{"compound": "GaAl4P4As", "space_group": "Cm, no. 8", "method": "HSE06", "volume [A^3/atom]": 21}
{"compound": "AuSbS2 (010)", "space_group": "P-1, no. 2", "system": "11.6 Å film", "method": "HSE06", "E_vac − E_VBM [eV]": 5.7}
{"compound": "NbSe2", "space_group": "P6_3/mmc, no. 194", "system": "substitutional Ca impurity at the Nb site (site 2 of 2), 1 in 12", "method": "r2SCAN+rVV10", "substitution energy [eV]": 0.6}
{"compound": "CaVF5", "space_group": "C2/c", "system": "O substituting for F (site 3 of 3), 1 in 20", "method": "PBEsol", "remark": "doubtful", "computed maximum bandgap in the neighbourhood of the Fermi energy [eV]": 3.055}
{"compound": "beta-WB", "space_group": "Cmcm", "system": "Ti substituting for W, 1 in 14", "method": "r2SCAN+SOC", "remark": "doubtful: it includes the strain energy of another functional's geometry", "substitution energy [eV]": -2.2}
{"compound": "LiNbO3-type ZnSnO3", "space_group": "R3c", "system": "Te substituting for Zn, 1 in 8", "method": "HSE06", "remark": "doubtful: it includes the strain energy of another functional's geometry", "substitution energy [eV]": 6.7}
{"compound": "Pt2AgAuGa4", "space_group": "Pm, no. 6", "method": "HSE06", "N(E) within ~0.4 eV of EF [states/eV per atom]": 0.215}
{"compound": "CaNiSb2", "space_group": "P4/nmm", "system": "(100) surface, 4.3 Å film", "method": "LDA", "work function [eV]": 4.6}